Simulation summary

[the study of a defect (r2SCAN+rVV10, against HSE06's band edges)] Re2TeSe3 (P-1), interstitial H: defect formation energy for a midgap Fermi level, minimized over the allowed atomic chemical potentials = 1.59 eV
[r2SCAN+rVV10] hafnium arsenide HfAs (P-6m2, No. 187): atomic volume = 20 Å^3/atom
[DFT (r2SCAN)] Heusler LuPd2Sn(110) slab: workfunction = 3.8 eV
[DFT (r2SCAN)] LiSiBO4 (Pc, No. 7): formation energy = -2.8 eV atom⁻¹